Computed values

We ran r²SCAN+rVV10 on a top Zr atom (originally bonded to 6 F; already out on the surface, 6.4 Å from its lattice site) carrying 2 CH3 (the surface has 2 F fewer) on fluorinated (-111) surface of monoclinic ZrO2 with 18.0 F atoms per nm² (on a reconstructed surface, cell area 1.33 nm²) (remark: includes a rearrangement of the surface; the surface has many rebuilt forms, and lower ones may exist; the surface is metastable, as it has a lower form) and found that its atomic charge of Zr from Bader analysis is 2.48 e, its overall QTAIM (Bader) charge of the ligands is -0.90 e, its displacement of the Zr atom away from the surface is -1.29 Å, its minimum Zr-surface bond length is 2.09 Å and its number of unbroken bonds between the Zr atom and the surface is 4.